KAuCl4 (space group No. 15) by DFT-r2SCAN -> mean distance between the potassium site and the 10 closest atoms 3.415 Å